First-principles data

HSE06 gives As1 Cd2 I3 K2 (P-4m2) a calculated band gap of 1.79 eV. r²SCAN predicts that Ca2 Mg3 Ni1 O24 Pb2 Sr4 W4 (P-1) has a calculated band gap of 2.62 eV. r2SCAN+U predicts that O48 Rh1 Ti23 (Cm) (element: O) has an energy of a vacancy of O in a face of 3.37 eV. HSE06 gives Ag3 Mg1 O6 Ti1 Tl1 (P-6c2) a calculated band gap of 2.34 eV. r²SCAN predicts that Al12 Ga1 (R-3m) has a formation energy of 0.01 eV per atom. HSE06 predicts that Y4Si2O7S3 (I41/amd) has a calculated band gap of 3.53 eV. Experimentally, Y4Si2O7S3 (I41/amd) has a band gap of 3.6 eV (approximate). band alignment (HSE06, as a correction to r2SCAN+rVV10) gives a (001) slab of F2 O4 Sn1 Te1 (P-42_1m) (against: GaN) a barrier for electrons from GaN by HSE06 of -3.92 eV, a barrier for holes from GaN by HSE06 of 4.05 eV and a limiting barrier from GaN by HSE06 of -3.92 eV. r2SCAN+rVV10 predicts that S3 Sn1 Zr1 (Pnma) has a density of 4.24 g/cm³, an energy above competing phases of -15 meV/atom and a cohesive energy of 5.04 eV/atom. In the lab, it shows a density of 4.302 g/cm³ (orthorhombic, calculated from X-ray cell). r²SCAN predicts that a (010) slab of Hf3 O7 Sn1 (Pca2_1) has an ionization energy of 5.97 eV. r²SCAN predicts that Dy1 Ru1 Si2 (Pbcm) has a bulk modulus of 143 GPa. r²SCAN predicts that In1 Nb1 Ru2 (Fm-3m) has a volume of 15.9 Å³ per atom. r2SCAN+rVV10 gives Sn1 Te36 Zn35 (P3m1) a formation energy of -0.50 eV per atom. HSE06 predicts that Mg1 S2 Zn1 (P3m1) has a calculated least direct gap of 3.32 eV. HSE06 gives LiMgMnV6O12 (Imma) (remark: the magnetic order is undecided) a largest atomic moment of 3.99 μB, a magnetisation of 0.31 T and a lead of parallel spins over the best other order of -19 meV per magnetic atom. r²SCAN predicts that the point defect H_i in α-MoGe2 has a binding energy of one added H atom of -0.72 eV, a volume that one added H atom takes up of 3.3 Å³ and a change of the cell's net moment with one H atom added of 0.00 μB. r2SCAN+rVV10 predicts that Mo6 Na2 S3 Se3 (P31m) has a shear modulus of 26 GPa and a Young's modulus of 68 GPa.